- bare m-HfO2(001) surface, surface Hf atom (bonded to 6 O; 0.8 Å below the adsorbate-free surface's top heavy atom) beside intact adsorbed C2H4, coverage 0.95 per nm²: HSE06 ΔSCF on r2SCAN+rVV10 geometries (remark: its lab check passed, but had no case like this; the surface is metastable, as it has a lower form; a bond of the surface opens; less sure for a transition metal in a compound) E_B(Hf 4f7/2) − E_B(substrate Hf 4f7/2) 0.07 eV